DFT results

Within r2SCAN+rVV10 with HSE06 band edges, P42/nmc HfO2(101) on P42/nmc ZrO2(101) is found to have an E<sub>v</sub>(HfO<sub>2</sub>) - E<sub>v</sub>(ZrO<sub>2</sub>) of 0.0764 eV and an E<sub>c</sub>(HfO<sub>2</sub>) - E<sub>c</sub>(ZrO<sub>2</sub>) of 0.688 eV.
Within r2SCAN meta-GGA, Cr<sub>3</sub>Ge deposited on SiGe(110) is found to have an interface energy per unit area of 1.54 J/m^2.
Within r2SCAN+rVV10 with HSE06 band edges, the Ca<sub>3</sub>SnO(110) (Pm-3m)/BN(0001) (P6<sub>3</sub>/mmc) interface is found to have an E<sub>v</sub>(Ca<sub>3</sub>SnO) - E<sub>v</sub>(BN) of 5.48 eV and an E<sub>c</sub>(Ca<sub>3</sub>SnO) - E<sub>c</sub>(BN) of 0.203 eV.
HfSi deposited on SiGe(100) was studied in r2SCAN meta-GGA, where its interface energy per unit area equals 1.69 J/m^2.
Within r2SCAN meta-GGA, a (100)-oriented Au1 Ca1 Ga1 surface (#62) is found to have a surface energy σ of 1.01 J/m^2.
the SiO<sub>2</sub>(10-10) (P3<sub>2</sub>21)/TaON(100) (P2<sub>1</sub>/c) interface was studied in r2SCAN+rVV10 with HSE06 band edges, where its E<sub>v</sub>(SiO<sub>2</sub>) - E<sub>v</sub>(TaON) equals -2.04 eV and its E<sub>c</sub>(SiO<sub>2</sub>) - E<sub>c</sub>(TaON) equals 2.75 eV.
Within r2SCAN meta-GGA, Ti<sub>3</sub>SiC<sub>2</sub> deposited on AlAs(001) is found to have an interface energy per unit area of -0.580 J/m^2.
the BeO(11-20) (P6<sub>3</sub>mc)/BeF<sub>2</sub>(10-11) (P3<sub>1</sub>21) interface was studied in r2SCAN+rVV10 with HSE06 band edges, where its E<sub>v</sub>(BeO) - E<sub>v</sub>(BeF<sub>2</sub>) equals 4.70 eV and its E<sub>c</sub>(BeO) - E<sub>c</sub>(BeF<sub>2</sub>) equals 3.23 eV.
Pnnm Bi2O2S(021) on R-3m KHoS2(10-11), fit 2 was studied in r2SCAN+rVV10 with HSE06 band edges (remark: 4f levels left out), where its E<sub>v</sub>(Bi<sub>2</sub>O<sub>2</sub>S) - E<sub>v</sub>(KHoS<sub>2</sub>) equals 0.138 eV and its E<sub>c</sub>(Bi<sub>2</sub>O<sub>2</sub>S) - E<sub>c</sub>(KHoS<sub>2</sub>) equals -1.71 eV.
R3m RbIO3(11-20) on P63/mmc MoTe2(0001) was studied in r2SCAN+rVV10 with HSE06 band edges, where its E<sub>v</sub>(RbIO<sub>3</sub>) - E<sub>v</sub>(MoTe<sub>2</sub>) equals -1.72 eV and its E<sub>c</sub>(RbIO<sub>3</sub>) - E<sub>c</sub>(MoTe<sub>2</sub>) equals 0.664 eV.
a CdF<sub>2</sub>(110) (Fm-3m)/CuGaSe<sub>2</sub>(110) (I-42d) stack was studied in r2SCAN+rVV10, where its W<sub>sep</sub> equals 1.08 J/m^2, its shortest nearest-neighbour distance across the interface equals 1.86 angstrom and its potential step due to the interface dipole equals -0.764 eV.
Within r2SCAN+rVV10 with HSE06 band edges, I4122 CdAs2(100) on P4/nmm AgLaOS(001) is found to have an E<sub>v</sub>(CdAs<sub>2</sub>) - E<sub>v</sub>(AgLaOS) of -0.00201 eV and an E<sub>c</sub>(CdAs<sub>2</sub>) - E<sub>c</sub>(AgLaOS) of -1.49 eV.
the MgO<sub>2</sub>H<sub>2</sub>(0001) (P-3m1)/MoO<sub>3</sub>(100) (Pnma) interface was studied in r2SCAN+rVV10 with HSE06 band edges, where its E<sub>v</sub>(MgO<sub>2</sub>H<sub>2</sub>) - E<sub>v</sub>(MoO<sub>3</sub>) equals 1.93 eV and its E<sub>c</sub>(MgO<sub>2</sub>H<sub>2</sub>) - E<sub>c</sub>(MoO<sub>3</sub>) equals 5.27 eV.
P63/mmc V2GaC(0001) on Fm-3m Au(111) was studied in r2SCAN+rVV10, where its W<sub>sep</sub> equals 4.44 J/m^2, its shortest nearest-neighbour distance across the interface equals 2.75 angstrom and its contact potential difference Φ(V<sub>2</sub>GaC) − Φ(Au) equals -0.393 eV.
the PbSe(100) (Fm-3m)/KLaS<sub>2</sub>(10-14) (R-3m) interface was studied in r2SCAN+rVV10 with HSE06 band edges, where its E<sub>v</sub>(PbSe) - E<sub>v</sub>(KLaS<sub>2</sub>) equals 2.01 eV and its E<sub>c</sub>(PbSe) - E<sub>c</sub>(KLaS<sub>2</sub>) equals -1.13 eV.
Within r2SCAN+rVV10 with HSE06 band edges, SrAgP(0001) (P6<sub>3</sub>/mmc) covered by InTe(111) (Fm-3m) (remark: this method failed a lab check: a barrier's change between two metals on one substrate) is found to have an n-type SBH of 1.05 eV and a p-type SBH of -0.112 eV.